{"formula": "carborundum (SiC)", "sg": "P63mc", "case": "Sc_Si at a single Shockley stacking fault (1SSF) of type (3,1) on (0001), 4H polytype, Zhdanov notation read towards the Si face, charge state -1, referenced to its bulk cubic site on the lower-energy side of the polar fault", "xc": "r²SCAN (VASP)", "remark": "not checked against measurements; uncertain by about 0.005 eV from the potential step across the fault", "site energy (0.9 Å from the fault's middle towards the anion face, in cubic stacking) [eV]": 0.223, "site energy (1.6 Å from the fault's middle towards the cation face, in hexagonal stacking) [eV]": 0.162, "site energy (3.5 Å from the fault's middle towards the anion face, in cubic stacking) [eV]": 0.027, "site energy (4.1 Å from the fault's middle towards the cation face, in hexagonal stacking) [eV]": -0.045, "site energy (14.2 Å from the fault's middle towards the cation face, in hexagonal stacking) [eV]": 0.259}
{"formula": "germanium (Ge)", "sg": "Fd-3m", "case": "interstitial He at the (111) extrinsic stacking fault, charge q = 0, vs. its ground-state bulk site", "xc": "PBEsol on rescaled r²SCAN geometries (VASP)", "remark": "not checked against measurements", "site energy (0.4 Å from the fault's middle, beside 4 Ge) [eV]": 0.013, "site energy (3.3 Å from the fault's middle, beside 6 Ge) [eV]": -0.246}
{"formula": "gallium monoarsenide (GaAs)", "sg": "F-43m", "case": "cadmium on a gallium site at an antiphase domain boundary lying on (110), after lateral translation from the ideal structure, q = -1, ΔE = E(defect at fault) − E(defect in bulk)", "xc": "HSE06 on r²SCAN geometries (VASP)", "remark": "not checked against measurements; the reference site may not be converged", "site energy (0.9 Å from the fault's middle, beside 1 Ga and 3 As) [eV]": 0.295, "site energy (3.0 Å from the fault's middle, beside 4 As) [eV]": -0.114}
{"formula": "elemental silicon (Si)", "sg": "Fd-3m", "case": "interstitial Li at the (111) extrinsic stacking fault, charge q = +1, vs. its ground-state bulk site", "xc": "HSE06 on r²SCAN geometries (VASP)", "remark": "not checked against measurements", "site energy (0.4 Å from the fault's middle, beside 4 Si) [eV]": -0.024, "site energy (3.2 Å from the fault's middle, beside 6 Si) [eV]": -0.122}
{"formula": "metallic silver (Ag)", "sg": "Fm-3m", "case": "Cd substituting for Ag at an intrinsic stacking fault (ISF) on (111), relative to the bulk site", "xc": "RPBE on rescaled r²SCAN geometries (VASP)", "remark": "not checked against measurements", "site energy (1.2 Å from the fault's middle, in hexagonal stacking) [eV]": -0.008, "site energy (3.6 Å from the fault's middle, in cubic stacking) [eV]": -0.001}
{"formula": "GaP", "sg": "F-43m", "case": "Sc on Ga's site at the coherent twin boundary on (111), a rotation twin, charge 0, relative to its site in the bulk", "xc": "HSE06 on r²SCAN geometries (VASP)", "remark": "not checked against measurements", "site energy (1.2 Å from the fault's middle towards the anion face, in hexagonal stacking) [eV]": -0.043, "site energy (2.0 Å from the fault's middle towards the cation face, in cubic stacking) [eV]": -0.059}
{"formula": "aluminum monophosphide (AlP)", "sg": "F-43m", "case": "Te substituting for P at an intrinsic stacking fault (ISF) on (111), +1 charge state, referenced to the corresponding bulk site on the energetically favored side of the polar fault", "xc": "PBEsol on rescaled r²SCAN geometries (VASP)", "remark": "not checked against measurements; uncertain by about 0.005 eV from the potential step across the fault", "site energy (0.4 Å from the fault's middle towards the anion face, in hexagonal stacking) [eV]": 0.037, "site energy (2.8 Å from the fault's middle towards the cation face, in hexagonal stacking) [eV]": -0.003, "site energy (5.9 Å from the fault's middle towards the cation face, in cubic stacking) [eV]": -0.013}
{"formula": "aluminium (Al)", "sg": "Fm-3m", "case": "Rh substituting for Al at an intrinsic stacking fault (ISF) on (111), relative to the bulk site", "xc": "PBEsol on rescaled r²SCAN geometries (VASP)", "remark": "not checked against measurements; the reference site may not be converged", "site energy (1.2 Å from the fault's middle, in hexagonal stacking) [eV]": 0.094, "site energy (3.5 Å from the fault's middle, in cubic stacking) [eV]": 0.117, "site energy (5.8 Å from the fault's middle, in cubic stacking) [eV]": -0.070}
{"formula": "scandium trialuminide (Al3Sc)", "sg": "Pm-3m", "case": "palladium on an aluminum site at an antiphase domain boundary lying on (111), displacement vector 1/2[1-10], relative to its bulk site", "xc": "r²SCAN (VASP)", "remark": "not checked against measurements", "site energy (1.1 Å from the fault's middle, beside 8 Al and 4 Sc) [eV]": 0.230, "site energy (1.1 Å from the fault's middle, beside 9 Al and 3 Sc) [eV]": 0.099, "site energy (3.5 Å from the fault's middle, beside 4 Sc and 8 Al) [eV]": 0.256, "site energy (10.6 Å from the fault's middle, beside 4 Sc and 8 Al) [eV]": 0.000}
{"formula": "aluminium antimonide (AlSb)", "sg": "F-43m", "case": "Ga substituting for Al at an intrinsic stacking fault (ISF) on (111), defect charge 0, its bulk site taken as zero", "xc": "HSE06 on r²SCAN geometries (VASP)", "remark": "not checked against measurements", "site energy (0.5 Å from the fault's middle towards the cation face, in hexagonal stacking) [eV]": 0.007, "site energy (3.1 Å from the fault's middle towards the anion face, in hexagonal stacking) [eV]": 0.004}
{"formula": "copper (Cu)", "sg": "Fm-3m", "case": "Ru impurity on the (100) surface, referenced to substitutional Ru on a mid-terrace Cu site in the topmost layer, unreconstructed stepped (9 -1 1) with 11.4 Å terraces and step edges parallel to [011], one Ru every 7.6 Å along the step direction", "xc": "PBEsol", "remark": "not checked against measurements", "site energy (in place of a step-edge Cu atom) [eV]": 0.14, "site energy (in place of a top-layer Cu atom at the step's foot) [eV]": -0.48, "site energy (attached to the step as an adatom, with the extra Cu atom at the bulk's energy) [eV]": 0.82, "site energy (as an adatom on the terrace, with the extra Cu atom at the bulk's energy) [eV]": 1.48}
{"formula": "indium monoarsenide (InAs)", "sg": "F-43m", "case": "Cd substituting for In at an intrinsic stacking fault (ISF) on (111), -1 charge state, referenced to the corresponding bulk site on the energetically favored side of the polar fault", "xc": "r²SCAN (VASP)", "remark": "not checked against measurements; uncertain by about 0.005 eV from the potential step across the fault", "site energy (0.4 Å from the fault's middle towards the cation face, in hexagonal stacking) [eV]": 0.022, "site energy (3.1 Å from the fault's middle towards the anion face, in hexagonal stacking) [eV]": 0.003, "site energy (4.0 Å from the fault's middle towards the cation face, in cubic stacking) [eV]": 0.034, "site energy (11.1 Å from the fault's middle towards the cation face, in cubic stacking) [eV]": 0.028}
{"formula": "aluminium nitride (AlN)", "sg": "F-43m", "case": "Si substituting for Al at an intrinsic stacking fault (ISF) on (111), +1 charge state, referenced to the corresponding bulk site on the energetically favored side of the polar fault", "xc": "HSE06 on r²SCAN geometries (VASP)", "remark": "not checked against measurements; uncertain by about 0.02 eV from the potential step across the fault", "site energy (0.3 Å from the fault's middle towards the cation face, in hexagonal stacking) [eV]": 0.263, "site energy (2.2 Å from the fault's middle towards the anion face, in hexagonal stacking) [eV]": 0.454, "site energy (2.8 Å from the fault's middle towards the cation face, in cubic stacking) [eV]": 0.060}
{"formula": "Au", "sg": "Fm-3m", "case": "Pb on Au's site at the intrinsic stacking fault on (111), relative to its site in the bulk", "xc": "r²SCAN (VASP)", "remark": "not checked against measurements", "site energy (1.2 Å from the fault's middle, in hexagonal stacking) [eV]": -0.104, "site energy (3.6 Å from the fault's middle, in cubic stacking) [eV]": -0.041, "site energy (6.0 Å from the fault's middle, in cubic stacking) [eV]": -0.005, "site energy (10.7 Å from the fault's middle, in cubic stacking) [eV]": 0.000}
{"formula": "InP", "sg": "F-43m", "case": "Tl on In's site at the intrinsic stacking fault on (111), charge 0, relative to its site in the bulk", "xc": "r²SCAN (VASP)", "remark": "not checked against measurements", "site energy (0.4 Å from the fault's middle towards the cation face, in hexagonal stacking) [eV]": 0.008, "site energy (3.0 Å from the fault's middle towards the anion face, in hexagonal stacking) [eV]": 0.000, "site energy (3.9 Å from the fault's middle towards the cation face, in cubic stacking) [eV]": 0.009, "site energy (10.7 Å from the fault's middle towards the cation face, in cubic stacking) [eV]": 0.000}
{"formula": "indium monoantimonide (InSb)", "sg": "F-43m", "case": "As substituting for Sb at an intrinsic stacking fault (ISF) on (111), defect charge 0, its bulk site taken as zero", "xc": "r²SCAN (VASP)", "remark": "not checked against measurements", "site energy (0.5 Å from the fault's middle towards the anion face, in hexagonal stacking) [eV]": 0.012, "site energy (3.3 Å from the fault's middle towards the cation face, in hexagonal stacking) [eV]": 0.010, "site energy (4.3 Å from the fault's middle towards the anion face, in cubic stacking) [eV]": 0.007, "site energy (7.1 Å from the fault's middle towards the cation face, in cubic stacking) [eV]": 0.005}